Within HSE06 on r2SCAN geometries, an O atom (bonded to 3 In and 1 Ga; 2.91 Å from the defect) at an O vacancy (charge +2; the missing O was bonded to 2 In and 2 Zn; nearest metals In at 2.2 Å, In at 2.4 Å, Zn at 2.7 Å, Zn at 2.9 Å and Zn at 3.1 Å) in amorphous InGaZnO4 (cooled at 270 K/ps) (remark: such values missed their lab check; a learned potential made the glass) is found to have a nuclear quadrupole coupling constant C_Q of ¹⁷O of -3.07 MHz.
Within r2SCAN-D4//ωB97X-D3(BJ), the gas-phase electron-impact dissociative ionization Cu(OAc) + e⁻ → Cu⁺ + OAc + 2e⁻ (remark: not checked against measurements) is found to have a 0 K thermochemical threshold energy of 11.42 eV.
An O atom (bonded to 2 In and 1 Ga; 2.72 Å from the defect) at an O vacancy holding one H (charge +1; as H on metal; the missing O was bonded to 4 In; nearest metals In at 2.1 Å, In at 2.2 Å, In at 2.3 Å, Ga at 3.3 Å and In at 3.6 Å) in amorphous In-Ga mixed oxide with a molar In-to-Ga ratio of 1:2 was studied in DFT-r2SCAN (remark: not checked against measurements; a learned potential made the glass; without the cell's charged background, about 0.2 eV higher per unit of positive charge; with the core hole its sign may differ), where its O 1s binding energy shift in the initial-state approximation, relative to the O mean in the pristine film equals 0.14 eV and its initial-state oxygen 1s core-electron binding energy minus that of the same atom without the defect equals 0.16 eV.
Within DFT-HSE06, hydrogen at an interstitial site near the junction of monoclinic-phase HfO2(001) and amorphous SiO2 (0.6 Å into the monoclinic HfO2 from interface 2, bonded to 1 O at charge +2, bonded to 1 Hf + 1 Si at charge -1) (remark: one site in one model; this method missed its lab check) is found to have an isotropic hyperfine coupling constant A_iso of the 17O nucleus with the most spin density, charge state +2 of -36.9 MHz.
Within r2SCAN+rVV10, the etch step (*Si)2(*SiH)SiF + HF(g) + H2O(g) → (*Si)2SiF2 + *SiH2 + H2O(g) (HF breaking the Si-Si dimer bond, with H2O as the proton's relay; doped with As; As in place of a subsurface Si, two bonds from the site) on Si(100)-(2×1), with one H on each dimer atom (1.18 nm² cell) (remark: this method missed its lab check on barriers; a higher saddle may lie on the way; a state is metallic, and so sensitive to the k-mesh; for very heavy doping, and the dopant's effect is uncertain by about 0.1 eV; the saddle covers only part of the step) is found to have an E_act (adsorbed reactants → TS) of 1.03 eV, a barrier height relative to the separated reactants of 0.18 eV and a ΔE‡_rev (adsorbed products → TS) of 1.87 eV.
An interstitial molybdenum atom in B-niobium pentoxide (C2/c) was studied in DFT-r2SCAN (remark: this charge state isn't settled), where its shortest Mo–O separation, defect charge +3 equals 1.99 Å and its shortest Mo–O separation, defect charge +2 equals 1.94 Å.
NbCp2 adsorbed on Si-terminated NbSi2(10-12) was studied in rev-vdW-DF2, where its adsorbate net charge from Bader charge analysis equals -0.22 e, its ΔΦ_ads at an area of 2.05 nm² per adsorbate equals -0.78 eV and its ω_max of the adsorbate (harmonic) equals 3154 cm-1.
SiH4 adsorbed on the clean Pd(111) surface (coverage 0.95 per nm², reacted: split into SiH (on Pd) and 3 × H (on Pd), 3 Si-H bonds opened) was studied in vdW-DF2 (remark: the same calculation in r2SCAN+rVV10 missed its lab check), where its reaction energy for chemisorption from the gas, with reaction at the surface (negative = exothermic) equals -1.73 eV.
Within CCSD(T)//ωB97X-D3(BJ), SiCl⁻ formation by electron attachment to gas-phase SiClBr with loss of a neutral bromine atom (remark: not checked against measurements) is found to have a 0 K thermochemical threshold energy of 2.46 eV.
Within scalar-relativistic r2SCAN, an isolated pair of neutral Mg and Te atoms (lowest electronic state found) (remark: the basis may hold a barely bound electron too tightly) is found to have an excitation energy from the lowest to the next electron configuration found at 0.4 Å of 0.37 eV.
Within PBEsol ΔSCF on r2SCAN+rVV10 geometries, a surface Mo atom (bonded to O and 10 Mo, and to O of the adsorbate; 1.1 Å below the adsorbate-free surface's top heavy atom; one of 4 alike) beside reacted H2O2 (split into 2 × OH (on Mo)) on Mo(110), with half a layer of O in threefold hollows (2×1) (coverage 0.89 per nm²) (remark: other products may be lower) is found to have a Mo 3d5/2 core-level binding energy relative to EF (calibrated against one experimental peak) of 228.08 eV and a binding energy offset of the molybdenum 3d5/2 photoemission peak from the substrate's own peak of 0.19 eV.
Within RPBE//rev-vdW-DF2, the step NH3* + O* → NH2* + OH* on TaSi2(10-12) with Si termination (remark: the surface itself rearranges; the barrier may be too low, as DFT didn't follow the whole path) is found to have an activation energy Ea (reference: reactants adsorbed separately) of 0.74 eV.
Within rev-vdW-DF2, molybdenum dibromide dioxide (Cc) (remark: has imaginary modes) is found to have an average volume per atom of 22.8 Å³ per atom.
a freestanding ZrO2 membrane with (010) faces and 6 cation layers, derived from the monoclinic P21/c polymorph (per face and per 27 Å² cell: 2 O exchanged, each for 2 F) was studied in one-shot HSE06 on r2SCAN+rVV10 orbitals and geometries (remark: not checked against measurements; the k-mesh can miss a band edge), where its mean ionization potential (IP) of the top and bottom surfaces equals 9.85 eV, its mean of the top- and bottom-surface EAs equals 4.36 eV and its calculated band gap Eg (counting any surface states) equals 5.49 eV.
Within DFT-r2SCAN, a Zn atom (bonded to 4 O; 2.61 Å from the defect) at an O vacancy holding two H (charge 0; as two H on metals; the missing O was bonded to 2 In and 2 Ga; nearest metals Ga at 1.7 Å, Ga at 2.2 Å, In at 2.4 Å, In at 2.4 Å and Zn at 3.6 Å) in a-In–Ga–Zn–O with cation ratio In:Ga:Zn = 4:2:3 (remark: such values missed their lab check; a learned potential made the glass) is found to have a ⁶⁷Zn quadrupole coupling constant (C_Q) of -21.4 MHz and a quadrupolar asymmetry of 0.74.
Within DFT-PBEsol, Pca2_1 HfO2:(La,Al) with 3.12% La and 3.12% Al on the cation sublattice and 1.56% charge-compensating V_O on the O sublattice (σ = 0, single SQS configuration, Hf30LaAlO63) (remark: not checked against measurements) is found to have a unit-cell edge length a of 5.228 Å, a cell length b of 5.008 Å and a c-axis lattice constant of 5.061 Å.
Pb on Sn's site in free-standing monolayer 1T-SnS2 was studied in rev-vdW-DF2 (remark: such values missed their lab check), where its E(0/-1) - E_VBM equals 1.40 eV, its E_CBM - E(0/-1) equals 0.09 eV, its charge-state transition energy E(0/-1) on the absolute vacuum scale equals -5.55 eV, its E(-1/-2) - E_VBM equals 2.02 eV, its E_CBM - E(-1/-2) equals -0.53 eV and its charge-state transition energy E(-1/-2) on the absolute vacuum scale equals -4.93 eV.
Within r2SCAN-D4//ωB97X-D3(BJ), gaseous OsOCl4 (name: tetrachlorooxoosmium) (remark: not checked against measurements) is found to have a vertical ionization energy of 9.76 eV, an adiabatic ionization potential of 9.70 eV, a vertical EA of 3.02 eV, an adiabatic electron affinity of 3.63 eV and a VDE of the anion of 3.87 eV.
the rupture of the Si–Si bond in SiH(SiH3)2-SiH3 (a cluster representing silicon) by hydrolysis in aqueous medium with HF as promoter (adduct-free direct pathway, 1 M etchant, 3 added explicit waters) was studied in LC-ωPBE-D3(BJ)/SMD//B3LYP-D4 (remark: this method missed its lab check), where its complexation free energy at 25 °C (reactant complex minus separated reactants) equals 28.6 kJ/mol, its Gibbs energy of activation Δ‡G at 25 °C referenced to the separated reactants (Si–O bond making, Si–Si bond breaking, 5 hydrogen transfers) equals 162.9 kJ/mol and its relative Gibbs energy of the post-reaction complex (25 °C, separated reactants as zero) equals -13.8 kJ/mol.
Within optB88-vdW//r2SCAN+rVV10, the reaction Hf(NMe2)4 → HfC8H24N4(H)* (in which the surface's O-H bond parts, with what it took from the surface in brackets; Hf(NMe2)4 = tetrakis(dimethylamido)hafnium) at a full inhibitor layer of pyrrole (bound by pyrrole + OH* → C4H4N* + H2O; 3.3 per nm²), less one molecule per cell, on amorphous HfO2 with 6.7 OH per nm² (1.19 nm² cell) (remark: not checked against measurements; a product has no bond to the surface, and might desorb; one patch of a glass that a learned potential made) is found to have a ΔE, separated reactants → adsorbed products of -2.12 eV.
the second intermediate in the aqueous cleavage of the Si-N bond of Si(OH)3-NH2 (a cluster model of silicon nitride) by water (helped by NH4⁺) (3 further explicit waters, etchant at 1 mol/L, associative path; at this point: adduct) was studied in ωB97M-V/SMD//B3LYP-D4, where its Wiberg bond index of the Si–N bond to the leaving group equals 0.41, its intrinsic atomic orbital (IAO) charge on the Si center equals 1.86 e and its IAO charge q(N) of the leaving atom equals -0.76 e.
Within PBEsol + dilute-defect thermodynamics, off-center La on the Si site in lanthanum disilicide (I4_1/amd) (remark: not checked against measurements) is found to have an effective E_f of the defect in stoichiometric material at low T of 5.85 eV.
Within DFT-HSE06, a phosphorus-on-oxygen substitution in sapphire (alumina) (net spin moment: 0 μB for charge +1, 1 μB for charge 0) (remark: a lower electronic state was found; other motions may carry the capture; such barriers missed their lab check, and real ones can be far lower) is found to have a Marcus barrier for hole capture in charge state 0 of 0.12 eV.
Within optB88-vdW//rev-vdW-DF2, the formation of Ir* and Cl* from IrCl* on the Ir(111) surface with Si preadsorbed at an areal density of 16.5 nm⁻² (in-plane cell area 1.03 nm²) (remark: the same calculation in rev-vdW-DF2 missed its lab check on clean surfaces' barriers; the surface itself rearranges; the layer rearranges into a lower form than its reference; an adsorbed state may be short-lived; the layer has a lower arrangement that the search missed; the saddle has no imaginary mode on a rigid slab; counts from the reactant's rearranged layer; the top may be too high, as its layer is in a higher form than the reactant's; the layer is metastable) is found to have a transition-state energy relative to the adsorbed reactant of 0.67 eV.
Within scalar-relativistic CCSD(T), an isolated F⁰–La⁰ atom pair (lowest-energy state found, zero impact parameter, as a function of c.m. collision energy) (remark: not checked against measurements) is found to have an internuclear separation at closest approach for E = 1 eV of 1.464 Å, an internuclear separation at closest approach for E = 3 eV of 1.419 Å, an internuclear separation at closest approach for E = 10 eV of 1.308 Å, an internuclear separation at closest approach for E = 30 eV of 1.143 Å, an internuclear separation at closest approach for E = 100 eV of 0.930 Å and an internuclear separation at closest approach for E = 300 eV of 0.723 Å.
Within optB88-vdW//rev-vdW-DF2, loss of one H atom from adsorbed CH3CH2CH2CH3 to the surface, forming CH3CH2CH2CH2* and H*, on Si-terminated TiSi2 (C54) (111) (remark: not checked against measurements) is found to have a reaction energy E_rxn, non-interacting separate adsorbates of 0.23 eV.
Within DFT-PBEsol, Mo-site Si in the Mo(110)/a-Al2O3/Mo(110) junction enriched in O by 6.2 atoms/nm² (electrode surface layer at interface 1, local coordination 6×Mo + 3×O, areal concentration 8.9×10¹³ cm⁻²) (remark: one site in one model; only its sign was checked against measurements) is found to have a change in n-type Schottky barrier height, ΔSBH_n (positive with rising EWF) of 0.22 eV.
the aqueous cleavage of the Si-Si bond of SiH2(SiH3)-SiH3 (a cluster model of silicon) by water (helped by ethylenediamine) (3 further explicit waters, etchant at 1 mol/L, associative path) was studied in PBE0-D3(BJ)/SMD//B3LYP-D4 (remark: this method missed its lab check; the change with temperature is unreliable), where its base-10 logarithm of the per-bond Eyring rate in s⁻¹ at 80 °C and an etchant concentration of 1 mol L⁻¹ equals 0.8.
Within r2SCAN on r2SCAN+rVV10 geometries, a surface O atom (bonded to H and Si, and to Hf of the adsorbate; 0.2 Å above the adsorbate-free surface's top heavy atom) beside intact adsorbed HfCl4 on (101) surface of α-cristobalite SiO2 with a single-silanol density of 4.9 nm⁻² (surface concentration Γ = 0.61 nm⁻²) is found to have a Bader charge on O in the ground state of -1.46 e and a Bader charge on core-ionised O, counting the hole's positive charge of -1.00 e.
an isolated Cd⁰–Cs⁰ atom pair (positive sign corresponds to δ+ on Cs, lowest electronic state obtained) was studied in scalar-relativistic r2SCAN, where its μ(R = 0.35 Å) equals 3.74 D, its μ(R = 0.4 Å) equals 3.95 D, its μ(R = 0.45 Å) equals 2.32 D, its μ(R = 0.5 Å) equals -0.43 D, its μ(R = 0.6 Å) equals -0.08 D and its μ(R = 0.7 Å) equals 0.99 D.
A Cl atom (in AlCl2; bonded to Al, and to Rh of the surface) of reacted AlCl3 (split into AlCl2 (on Rh) and Cl (on Rh)) on adsorbate-free Rh (111) facet (surface concentration Γ = 1.01 nm⁻²) was studied in PBEsol ΔSCF on r2SCAN+rVV10 geometries (remark: not checked against measurements; other products may be lower), where its ΔEB(Cl 2p3/2) relative to Al-bonded Cl in AlCl3 gas with the surface's pre-adsorption work function added equals -2.60 eV.
Within PBEsol (partly with r2SCAN force constants) + T-matrix and Boltzmann transport, an iron-on-carbon substitution in 4H-silicon carbide (P6_3mc) (4H, Fe_C(k), q = 0, relaxed to an off-site Fe_i–V_C-like geometry, n_def = 1×10²⁰ cm⁻³, orientational average) (remark: the same calculation in r2SCAN missed its lab check; from a small supercell, whose images affect the defect strongly) is found to have a relative lowering of the 300 K lattice thermal conductivity of 67 % and an additional thermal resistivity at 300 K of 4.8 m K/kW.